Calculated properties

[r²SCAN] Sn2Ge3SiN8 (space group Cm): computed smallest direct gap = 1.558 eV
[PBEsol] ordered In0.25Al0.75N (space group No. 156), -2.4% uniaxial strain along [0001]: computed smallest direct gap = 1.573 eV
[HSE06] Mg2Zn3S4Se (space group R3m): computed smallest direct gap = 2.924 eV
[PBE] Mg2Cd3S4Se (space group No. 160): computed smallest direct gap = 1.548 eV
[HSEsol] BP (boron phosphide), sheet: computed smallest direct gap = 1.339 eV
[PBEsol0] Pb2ZrTiO6 (space group Pmm2): computed smallest direct gap = 4.294 eV
[PBEsol] In2Au2O3S3 (space group C2), +1% biaxial strain in the (100) plane: computed smallest direct gap = 0.785 eV
[PBEsol] ordered Ge0.5Si0.5O2 (space group No. 113): computed smallest direct gap = 2.964 eV